Computed values

Task: estimate the r2SCAN, from the optical spectrum result for Ba4PbBi2SbO12 (space group R-3, #148).
Answer: plasma energy of the free electrons 2.18 eV

Q: What does r2SCAN, from the optical spectrum give for Mg2AlTi9N12 (space group R3m)?
A: The plasma energy of the free electrons is 3.88 eV.

Task: estimate the r2SCAN, from the optical spectrum result for Li2BaEr4Te6 (space group R3m, #160).
Answer: plasma energy of the free electrons 3.03 eV

Q: What does r2SCAN, from the optical spectrum give for NaZrSe2 (space group R-3m)?
A: The plasma energy of the free electrons is 3.67 eV.

Task: estimate the r2SCAN, from the optical spectrum result for TmMgS2 (space group Fd-3m, #227).
Answer: plasma energy of the free electrons 3.74 eV

Task: estimate the r2SCAN+rVV10, from the optical spectrum result for YScTe6 (space group Amm2).
Answer: plasma energy of the free electrons 5.97 eV

Q: What does r2SCAN, from the optical spectrum give for NaBi3 (space group Cmmm)?
A: The plasma energy of the free electrons is 3.64 eV.

Task: estimate the r2SCAN, from the optical spectrum result for TaVRe2 (space group Fm-3m, #225).
Answer: plasma energy of the free electrons 3.79 eV